Relaxed structures from a DFT study of these cases:
- the reaction Ni* + TMEDA(g) → Ni(TMEDA)* (TMEDA = tetramethylethylenediamine) at a top Ni atom (originally bonded to 5 F) on NiF2(110)
- the reaction Ni(TMEDA)* + 2 F* → Ni vacancy + NiF2(TMEDA)(g) (TMEDA = tetramethylethylenediamine) at a top Ni atom (originally bonded to 5 F) on NiF2(110)
- the reaction Ni* + 2 F* → Ni vacancy + NiF2(g) at a top Ni atom (originally bonded to 5 F) on NiF2(110)
- the reaction Ni* + 2 F* + TMEDA(g) → Ni vacancy + NiF2(TMEDA)(g) (TMEDA = tetramethylethylenediamine) at a top Ni atom (originally bonded to 5 F) on NiF2(110)
- the vacancy left by removing a top Ni atom (originally bonded to 5 F) and 2 F on NiF2(110)
- the etch reaction NiF2(s) + TMEDA(g) → NiF2(TMEDA)(g) (TMEDA = tetramethylethylenediamine) of bulk NiF2 (P42/mnm)
- a top Ni atom (originally bonded to 5 F) carrying 1 TMEDA (TMEDA = tetramethylethylenediamine) on NiF2(110)

They can include metastable forms and reference structures, such as a clean host or a free molecule. Learned potentials proposed many of the starting structures, and made any amorphous part.

A slab (C6F72H16N2Ni36), relaxed in r2SCAN+rVV10 with the first 30 atoms held:
132
Lattice="11.2599 0 0 -3.6543 10.6504 0 0 0 30" pbc="T T F"
F 0.008 0.012 6.001
F 8.783 1.787 6
F 6.296 3.562 6.001
F 3.811 5.337 6.001
F 1.325 7.111 6
F -1.161 8.887 6.001
F 2.423 0.765 7.205
Ni 10.013 0.883 7.187
F 6.344 1 7.158
F -0.063 2.54 7.206
Ni 7.528 2.658 7.186
F 3.859 2.776 7.16
F 8.711 4.315 7.204
Ni 5.042 4.434 7.188
F 1.372 4.551 7.16
F 6.225 6.09 7.204
Ni 2.556 6.208 7.188
F -1.113 6.326 7.159
F 3.739 7.865 7.205
Ni 0.071 7.983 7.187
F 7.661 8.101 7.16
F 1.253 9.64 7.204
Ni -2.415 9.759 7.188
F 5.175 9.876 7.16
Ni 4.384 0.884 7.308
Ni 1.899 2.659 7.31
Ni -0.588 4.435 7.309
Ni 8.187 6.209 7.308
Ni 5.702 7.985 7.309
Ni 3.214 9.76 7.309
F 8.761 1.76 8.548
F -1.182 8.854 8.548
F 7.591 10.633 8.545
F 6.279 3.533 8.551
F 3.789 5.308 8.551
F 1.301 7.08 8.55
F 4.399 0.905 9.239
F 1.877 2.705 9.249
F 5.752 7.98 9.249
F 3.232 9.78 9.239
F -0.6 4.474 9.274
F 8.227 6.208 9.273
Ni 0.003 0.005 10.507
Ni 5.633 0.005 10.518
F 2.002 0.184 10.492
F 6.774 1.603 10.54
Ni 3.134 1.793 10.497
Ni 8.777 1.781 10.515
F -0.489 1.958 10.52
F 4.289 3.385 10.534
Ni 6.294 3.557 10.521
F 8.292 3.724 10.549
Ni 3.806 5.33 10.52
F 5.809 5.5 10.524
Ni 1.318 7.103 10.521
F 3.323 7.277 10.496
Ni -1.165 8.88 10.515
Ni 4.479 8.868 10.498
F 0.84 9.057 10.502
F 5.609 10.478 10.531
Ni 0.62 3.587 10.579
F 1.804 5.162 10.559
Ni -1.823 5.331 10.643
F -0.677 6.938 10.583
Ni 6.993 7.074 10.578
F 8.099 8.704 10.554
F 4.372 0.893 11.791
F 1.911 2.664 11.793
F 5.687 7.978 11.794
F 3.225 9.746 11.791
F -0.579 4.456 11.939
F 8.184 6.196 11.939
F 0.017 0.022 12.483
F 8.774 1.772 12.492
F 6.281 3.564 12.5
F 3.817 5.349 12.507
F 1.358 7.134 12.501
F -1.136 8.925 12.492
Ni 4.395 0.91 13.717
Ni 1.896 2.675 13.712
Ni 5.728 8.003 13.712
F 7.675 8.166 13.736
Ni 3.228 9.768 13.717
Ni 10.023 0.889 13.814
F 6.36 1.008 13.809
F -0.051 2.511 13.753
Ni 7.533 2.665 13.82
Ni 5.038 4.441 13.849
Ni 2.588 6.238 13.849
Ni 0.091 8.014 13.821
F 1.266 9.672 13.843
Ni -2.398 9.789 13.817
F 2.434 0.786 13.888
F 3.856 2.798 13.861
F 1.448 4.573 13.861
F 6.173 6.108 13.877
F 3.771 7.884 13.894
F 5.191 9.894 13.856
F 8.698 4.298 13.973
Ni -0.552 4.442 14.031
Ni 8.175 6.234 14.029
F -1.076 6.376 13.958
F 0.003 0.008 15.042
F 8.736 1.722 15.039
F 6.212 3.423 15.032
F 1.402 7.241 15.033
F -1.12 8.942 15.042
F 3.807 5.332 15.082
H 0.864 2.51 16.06
H 6.753 8.16 16.051
H 10.379 2.194 16.161
N -0.348 4.248 16.156
N 7.974 6.429 16.152
H -2.764 8.485 16.158
H 8.852 4.008 16.275
H -1.226 6.672 16.264
H 1.7 4.703 16.371
H 5.927 5.971 16.373
C -0.078 2.836 16.507
H 6.976 4.582 16.529
H 0.652 6.091 16.541
C 7.695 7.84 16.501
C 9.611 4.594 16.788
C 0.744 5.037 16.77
C 6.885 5.635 16.765
C -1.983 6.088 16.783
H 0.025 2.747 17.595
H 7.588 7.929 17.589
H 9.645 4.239 17.826
H -2.015 6.451 17.819
H 0.733 4.878 17.856
H 6.9 5.786 17.852

A slab (C6F72H16N2Ni36), relaxed in r2SCAN+rVV10 with the first 30 atoms held:
132
Lattice="11.2599 0 0 -3.6543 10.6504 0 0 0 30" pbc="T T F"
F 0.008 0.012 6.001
F 8.783 1.787 6
F 6.296 3.562 6.001
F 3.811 5.337 6.001
F 1.325 7.111 6
F -1.161 8.887 6.001
F 2.423 0.765 7.205
Ni 10.013 0.883 7.187
F 6.344 1 7.158
F -0.063 2.54 7.206
Ni 7.528 2.658 7.186
F 3.859 2.776 7.16
F 8.711 4.315 7.204
Ni 5.042 4.434 7.188
F 1.372 4.551 7.16
F 6.225 6.09 7.204
Ni 2.556 6.208 7.188
F -1.113 6.326 7.159
F 3.739 7.865 7.205
Ni 0.071 7.983 7.187
F 7.661 8.101 7.16
F 1.253 9.64 7.204
Ni -2.415 9.759 7.188
F 5.175 9.876 7.16
Ni 4.384 0.884 7.308
Ni 1.899 2.659 7.31
Ni -0.588 4.435 7.309
Ni 8.187 6.209 7.308
Ni 5.702 7.985 7.309
Ni 3.214 9.76 7.309
F 8.763 1.758 8.548
F 6.277 3.53 8.543
F 3.787 5.308 8.547
F 1.303 7.08 8.551
F -1.181 8.857 8.55
F 7.593 10.636 8.551
F 4.364 0.928 9.248
F 8.238 6.203 9.247
F 5.718 8.007 9.239
F 3.228 9.783 9.239
F 1.885 2.696 9.274
F -0.547 4.435 9.274
Ni 0.004 0.008 10.521
Ni 5.617 0.015 10.498
F 1.999 0.178 10.523
F 6.773 1.605 10.529
Ni 8.778 1.78 10.515
F -0.487 1.952 10.547
Ni 6.292 3.555 10.507
F 8.298 3.723 10.519
Ni 3.805 5.33 10.515
F 5.812 5.504 10.491
Ni 1.319 7.103 10.521
Ni 6.966 7.097 10.498
F 3.321 7.284 10.501
F 8.098 8.706 10.534
Ni -1.166 8.88 10.519
Ni 4.465 8.881 10.518
F 0.832 9.056 10.497
F 5.607 10.479 10.538
Ni 3.106 1.809 10.579
F 4.288 3.386 10.552
Ni 0.663 3.556 10.644
F 1.81 5.163 10.579
Ni -1.782 5.302 10.579
F -0.675 6.932 10.555
F 4.385 0.869 11.793
F 8.187 6.222 11.793
F 5.712 7.977 11.791
F 3.2 9.765 11.79
F 1.886 2.654 11.938
F -0.57 4.448 11.937
F 8.772 1.774 12.492
F 6.303 3.573 12.483
F 3.838 5.373 12.491
F 1.333 7.148 12.499
F -1.152 8.896 12.506
F -3.64 10.648 12.5
Ni 4.393 0.916 13.712
F 3.916 2.81 13.735
Ni 8.202 6.213 13.712
Ni 5.722 8.003 13.717
Ni 3.219 9.774 13.717
Ni 10.018 0.891 13.82
Ni 7.531 2.67 13.815
F 8.679 4.318 13.753
Ni 5.065 4.46 13.817
Ni 2.578 6.237 13.82
F 3.765 7.887 13.841
Ni 0.088 8.024 13.85
Ni -2.406 9.756 13.848
F 5.177 9.894 13.81
F 2.455 0.722 13.875
F 6.357 1.021 13.857
F 6.242 6.108 13.887
F -1.118 6.405 13.859
F 7.683 8.106 13.861
F 1.261 9.675 13.892
F -0.072 2.524 13.972
Ni 1.927 2.656 14.028
Ni -0.591 4.471 14.031
F 1.406 4.603 13.955
F 8.737 1.724 15.038
F 6.294 3.557 15.041
F 3.849 5.393 15.042
F 1.421 7.226 15.03
F 7.509 10.538 15.031
F -1.165 8.882 15.082
H 4.208 1.933 16.049
H 8.385 5.187 16.057
N 2.175 2.528 16.151
H 8.65 3.434 16.159
H 3.952 3.687 16.157
N -0.839 4.602 16.155
H -0.4 2.576 16.276
H 1.739 4.556 16.264
H 2.403 0.443 16.371
H -1.069 6.689 16.367
H 0.75 0.987 16.531
C 3.601 2.721 16.5
C 8.997 4.401 16.505
H 0.582 6.143 16.544
C 1.776 1.241 16.764
C -0.09 3.484 16.788
C 1.432 3.65 16.783
C -0.446 5.891 16.769
H 3.72 2.647 17.588
H 8.878 4.47 17.593
H -0.437 3.403 17.827
H 1.785 3.738 17.819
H 1.917 1.304 17.851
H -0.598 5.831 17.854

A slab (C6F72H16N2Ni36), relaxed in r2SCAN+rVV10 with the first 30 atoms held:
132
Lattice="11.2599 0 0 -3.6543 10.6504 0 0 0 30" pbc="T T F"
F 0.008 0.012 6.001
F 8.783 1.787 6
F 6.296 3.562 6.001
F 3.811 5.337 6.001
F 1.325 7.111 6
F -1.161 8.887 6.001
F 2.423 0.765 7.205
Ni 10.013 0.883 7.187
F 6.344 1 7.158
F -0.063 2.54 7.206
Ni 7.528 2.658 7.186
F 3.859 2.776 7.16
F 8.711 4.315 7.204
Ni 5.042 4.434 7.188
F 1.372 4.551 7.16
F 6.225 6.09 7.204
Ni 2.556 6.208 7.188
F -1.113 6.326 7.159
F 3.739 7.865 7.205
Ni 0.071 7.983 7.187
F 7.661 8.101 7.16
F 1.253 9.64 7.204
Ni -2.415 9.759 7.188
F 5.175 9.876 7.16
Ni 4.384 0.884 7.308
Ni 1.899 2.659 7.31
Ni -0.588 4.435 7.309
Ni 8.187 6.209 7.308
Ni 5.702 7.985 7.309
Ni 3.214 9.76 7.309
F 7.6 10.646 8.549
F 8.769 1.769 8.55
F 6.285 3.543 8.553
F 3.796 5.318 8.554
F 1.311 7.091 8.552
F -1.173 8.867 8.551
F 4.372 0.881 9.243
F 5.7 7.974 9.243
F 3.208 9.754 9.245
F 1.867 2.671 9.257
F -0.59 4.425 9.265
F 8.208 6.183 9.253
F 1.993 0.167 10.544
F 6.759 1.593 10.505
Ni 3.126 1.778 10.52
Ni 8.763 1.763 10.521
F 4.279 3.369 10.501
Ni 6.279 3.54 10.527
F 1.795 5.145 10.533
Ni 3.793 5.312 10.528
F 5.798 5.489 10.546
F -0.689 6.919 10.527
Ni 1.308 7.088 10.526
Ni 6.954 7.083 10.515
F 8.085 8.689 10.494
Ni -1.178 8.863 10.523
Ni 4.458 8.865 10.525
F 0.823 9.044 10.549
F 5.598 10.463 10.505
Ni 1.962 10.647 10.526
Ni 7.598 10.637 10.518
F -0.496 1.937 10.572
Ni 0.629 3.559 10.596
F 8.28 3.712 10.568
Ni -1.808 5.3 10.587
F 3.315 7.265 10.551
F 4.383 0.91 11.812
F 1.928 2.673 11.83
F 8.191 6.234 11.822
F 5.725 7.993 11.804
F 3.225 9.777 11.806
F -0.577 4.458 11.921
F 8.708 1.701 12.492
F 6.228 3.499 12.51
F 3.783 5.268 12.511
F 1.29 7.067 12.5
F -1.215 8.833 12.507
F 7.575 10.566 12.495
Ni 4.357 0.882 13.747
F -0.078 2.466 13.733
Ni 5.701 7.96 13.737
Ni 3.189 9.731 13.736
Ni 9.99 0.842 13.808
Ni 1.869 2.65 13.766
Ni 7.497 2.632 13.842
F 8.651 4.281 13.795
Ni 2.559 6.201 13.841
Ni 8.183 6.177 13.751
F 3.746 7.841 13.783
Ni 0.059 7.983 13.845
F 1.222 9.642 13.789
F 2.394 0.746 13.863
F 6.32 0.975 13.924
Ni 5.025 4.413 13.889
F 1.395 4.543 13.948
F 6.214 6.063 13.852
F 7.655 8.074 13.942
Ni -2.429 9.731 13.869
F 5.152 9.846 13.909
F 3.835 2.764 13.96
Ni -0.612 4.386 14.029
F -1.136 6.34 13.961
F 8.757 1.724 15.03
F 1.439 7.274 15.012
F 7.569 10.631 15.044
F 6.297 3.54 15.074
F 3.806 5.358 15.071
F -1.155 8.889 15.073
H -0.382 2.198 16.06
N -0.614 4.279 16.136
H 1.135 3.133 16.172
H 8.731 3.392 16.318
H 8.745 5.171 16.294
H -0.385 6.368 16.26
H 1.123 5.455 16.387
C 0.105 3.039 16.547
C 9.261 4.278 16.655
C 0.074 5.473 16.671
H 1.195 0.649 16.78
H 9.265 4.32 17.748
H -0.01 5.514 17.759
C 1.308 0.653 17.862
H 2.222 0.114 18.113
C 0.207 2.791 18.055
H 0.45 0.1 18.287
N 1.392 2.012 18.379
H -0.714 2.293 18.413
H 0.292 3.737 18.591
C 1.604 1.993 19.815
H 2.513 1.435 20.04
H 1.723 3.011 20.188
H 0.768 1.518 20.361

A molecule (C6F2H16N2Ni, net moment 2 μB), relaxed in r2SCAN+rVV10:
27
C6F2H16N2Ni
Ni -1.301 0.738 0.421
F -2.533 0.048 -0.753
F -0.725 1.798 1.805
N 0.206 1.082 -0.938
C 1.118 2.133 -0.462
C -0.342 1.444 -2.254
C 0.879 -0.23 -1.004
C 0.987 -0.844 0.38
N -0.351 -1 0.984
C -1.048 -2.179 0.45
C -0.245 -1.093 2.448
H 1.485 1.89 0.532
H 0.567 3.066 -0.377
H 1.956 2.259 -1.16
H -1.098 0.713 -2.532
H 0.454 1.494 -3.008
H -0.819 2.421 -2.18
H 0.277 -0.869 -1.652
H 1.874 -0.135 -1.457
H 1.506 -1.81 0.329
H 1.565 -0.191 1.036
H -2.048 -2.22 0.877
H -0.499 -3.095 0.702
H -1.166 -2.089 -0.626
H -1.243 -1.222 2.865
H 0.168 -0.162 2.83
H 0.376 -1.948 2.742

A molecule (C6F2H16N2Ni), relaxed in r2SCAN+rVV10:
27
C6F2H16N2Ni
Ni -1.03 0.712 -0.588
F -2.577 1.337 0.02
F -1.292 1.34 -2.227
N -0.716 -0.057 1.15
C -1.892 -0.808 1.634
C -0.448 1.056 2.083
C 0.451 -0.961 1.023
C 1.432 -0.346 0.052
N 0.693 0.072 -1.163
C 1.447 1.117 -1.884
C 0.461 -1.064 -2.08
H -2.735 -0.124 1.665
H -2.117 -1.608 0.93
H -1.687 -1.231 2.624
H -0.289 0.671 3.098
H 0.433 1.61 1.762
H -1.308 1.72 2.056
H 0.913 -1.148 1.999
H 0.085 -1.915 0.642
H 1.884 0.548 0.482
H 2.242 -1.041 -0.198
H 0.852 1.427 -2.738
H 2.422 0.727 -2.198
H 1.586 1.973 -1.225
H -0.064 -1.863 -1.561
H 1.417 -1.442 -2.464
H -0.163 -0.704 -2.894
